Simulation summary

With RPA@PBEsol//r2SCAN+rVV10, we obtain for AlMe2Cl adsorbed on bare Ge(100), with buckled dimers (p(2×2)) (non-dissociative adsorption, θ = 0.78 nm⁻²) (remark: not checked against measurements; counts from the monomer, though the vapour can be largely dimers; at best metastable, as a reacted form is lower in r2SCAN+rVV10) an adsorption energy E_ads (negative = exothermic) of -1.28 eV. With rev-vdW-DF2, we obtain for the iridium (211) surface with adsorbed SiF (slab area 1.09 × 10⁻¹⁴ cm² per cell) (remark: at best metastable in rev-vdW-DF2) an adlayer formation energy per adsorbate at 11.9 nm⁻², from HF(g), SiH4(g) and H2(g) of -2.80 eV. With r2SCAN molecular dynamics, we obtain for one impact of a neutral 25 eV Ar atom on chlorinated monoclinic HfO2(-111), with 2.3 terminal Cl and 6.9 bridging Cl per nm² (incident along the normal, aimed at a point 0.1 Å from the highest atom, which is Cl, on a line that passes 0.07 Å from Cl 2.1 Å above the top and 0.70 Å from Hf 0.2 Å below the top, slab at 0 K, at the moment of the greatest force on the projectile) (remark: one trajectory, not a mean) a force on the bombarding species of 32.3 eV/Å, a distance between the projectile and the nearest Cl atom of 1.63 Å, an instantaneous penetration depth of the projectile from the topmost host atom (negative above it) of -3.52 Å and a projectile's kinetic energy of 6.51 eV. With LDA, we obtain for wurtzite AlN with 2.08% Ca on the cation sublattice and 2.08% O on the anion sublattice (stress-free, Al47CaN47O SQS supercell, one configuration) (remark: the same calculation in r2SCAN+rVV10 missed its lab check) an electromechanical coupling coefficient k_t² of 8.6 %. Calculations on the recoil ejection of TiO from the surface of initially bare TiN(100), then modified (N replaced by 2 O: 2.8 per nm²) (kick along the outward normal to the group TiO as a whole, which has 3 Ti-N and 2 Ti-O bonds to the surface and whose Ti lies 1.64 Å below the highest atom, 0.71 nm² cell at 0 K, one trajectory after a recoil of 6.981 eV) with r2SCAN molecular dynamics yield a m(TiO) within the atomic spheres at t = 13.03 fs of 0.00 Bohr magnetons, a m(TiO) within the atomic spheres at t = 24.05 fs of 0.60 Bohr magnetons, a m(TiO) within the atomic spheres at t = 40.03 fs of 0.81 Bohr magnetons, a m(TiO) within the atomic spheres at t = 59.68 fs of 0.97 Bohr magnetons, a m(TiO) within the atomic spheres at t = 84.94 fs of 1.07 Bohr magnetons and a m(TiO) within the atomic spheres at t = 115.82 fs of 1.10 Bohr magnetons. With r2SCAN, we obtain for Sb on Pt's site at the intrinsic stacking fault on (111) in Pt [Fm-3m] (remark: this method missed its lab check) a change in fault energy per 1% of sites, estimated for a dilute random solid solution of -9.3 mJ/m². With ωB97M-V//r2SCAN+rVV10, we obtain for HCOOH adsorbed on a free monolayer of WSe2 (coverage 0.66 per nm², intact) (remark: not checked against measurements) an adsorption energy E_ads (negative = exothermic) of -0.25 eV. Calculations on a neutral In atom on Si's site in hydrogen-terminated Si(110) surface (simulation box cross-sectional area: 1.25 nm2) with RPBE//r2SCAN+rVV10 (remark: r2SCAN+rVV10 missed its lab check) yield a segregation energy from the sixth atomic layer to the top atomic layer (negative if favourable) of 0.09 eV, a segregation energy from the sixth atomic layer to the second atomic layer (negative if favourable) of -0.12 eV, a segregation energy from the sixth atomic layer to the third atomic layer (negative if favourable) of -0.03 eV, a segregation energy from the sixth atomic layer to the fourth atomic layer (negative if favourable) of -0.02 eV and a segregation energy from the sixth atomic layer to the top atomic layer, with that site's H gone to the gas as ½ H2 (negative if favourable) of -0.53 eV. Calculations on the CTB on (111) in cubic SiC [F-43m] (rotation twin, with 10×10²⁰ conduction electrons per cubic centimetre) with PBEsol on r2SCAN geometries (remark: not checked against measurements) yield a fault energy per unit area of 30.2 mJ/m². With r2SCAN+rVV10//PBE0-D3(BJ), we obtain for the gas-phase reaction OCHCHCO → CHCHO + CO (remark: not checked against measurements; a species has a lower, rearranged form) a ΔHr(T = 298 K) of 335.8 kJ mol⁻¹. With PBEsol on rescaled r2SCAN geometries, we obtain for a free-standing 1.27 nm diameter [111] nanowire of Cu [Fm-3m] (69 atoms per repeat) a Fermi-level DOS per atom of 0.447 states/(eV atom). Calculations on fluorinated m-ZrO2(-111) (18.0 F/nm²) with adsorbed PH3 (non-dissociative adsorption, θ = 0.75 nm⁻²) with r2SCAN+rVV10 (remark: the surface is metastable, as it has a lower form; a bond of the surface opens) yield a shortest P_ads–Zr_surf bond distance of 2.97 Å and a largest change in phosphorus-hydrogen bond length on adsorption of -0.013 Å.